DFT results

With r2SCAN, we obtain for Ag3Au4Sn2 (P-1) a 5p orbital population per Sn atom (occupied states) of 3.0 and a barycentre of the filled part of the Sn 5p band referenced to the Fermi energy of -3.96 eV. Calculations on Pt2CuGe (P4/mmm) with r2SCAN yield a 5d orbital population per Pt atom (occupied states) of 9.0, a barycentre of the filled part of the Pt 5d band referenced to the Fermi energy of -4.01 eV, a 3d orbital population per Cu atom (occupied states) of 9.8, a barycentre of the filled part of the Cu 3d band referenced to the Fermi energy of -2.87 eV, a 4s orbital population per Ge atom (occupied states) of 1.5 and a barycentre of the filled part of the Ge 4s band referenced to the Fermi energy of -9.71 eV. With r2SCAN+rVV10, we obtain for InCaSe2 (P4/mmm, no. 123) a plasma frequency ωp of 4.40 eV, a Fermi velocity vF (rms) of 8.31 ×10⁵ m/s, an interconnect figure of merit ρλ of 22.1 ×10⁻¹⁶ Ω m², an ωp,min of 3.77 eV, a largest principal plasma frequency of 4.69 eV and a resistivity scaling figure of merit ρλ for the best axis of 20.7 ×10⁻¹⁶ Ω m². With r2SCAN+rVV10, we obtain for C20H22Br2N2O2 (P-1, no. 2) a m*h (13° off [111]) of 6.0 m_0, a m*h (16° off [1−10]) of 12 m_0 and a m*h (11° off [11−1]) of 20 m_0. Calculations on BaCuAs2 (Cmcm) with r2SCAN yield an E_f of -0.74 eV/atom. Calculations on Hf2PS2 (R-3m, no. 166) with r2SCAN+rVV10 yield a ρλ product along the least favorable axis of 279 ×10⁻¹⁶ Ω m². With r2SCAN+rVV10, we obtain for Y4SiAsTe2 (P2/m, no. 10) a ρλ product along the least favorable axis of 33.6 ×10⁻¹⁶ Ω m². With r2SCAN, we obtain for Ag2S2O7 (P-1) a hole effective mass at 13° from the b axis of 2.0 m_0, a hole effective mass at 16 degrees from the crystallographic a direction of 2.2 m_0 and a hole effective mass at 7° from the normal to the ab plane of 19 m_0. Calculations on Ga12PdLu4 (Im-3m, no. 229) with r2SCAN yield a 5d orbital population per Lu atom (occupied states) of 2.4, a barycentre of the filled part of the Lu 5d band referenced to the Fermi energy of -3.04 eV, a 4f orbital population per Lu atom (occupied states) of 14, a barycentre of the filled part of the Lu 4f band referenced to the Fermi energy of -5.24 eV, a 4d orbital population per Pd atom (occupied states) of 9.2 and a barycentre of the filled part of the Pd 4d band referenced to the Fermi energy of -4.16 eV. Calculations on La6P2SeS3 (C2/m, no. 12) with r2SCAN+rVV10 yield a D(EF) of 0.40 per eV per atom. Calculations on Heusler AlV3 with r2SCAN yield a distance between the nearest vanadium and aluminum atoms of 2.64 Å and a minimum V–V interatomic distance of 2.64 Å. With r2SCAN+rVV10, we obtain for NaCrGeS3 (P21/m) a 3d orbital population per Cr atom (occupied states) of 4.7, an occupied Cr 3d band center relative to the valence band maximum of -2.58 eV, a 4s orbital population per Ge atom (occupied states) of 1.7, an occupied Ge 4s band center relative to the valence band maximum of -7.24 eV, a 4p orbital population per Ge atom (occupied states) of 2.1 and a 3p orbital population per S atom (occupied states) of 4.7.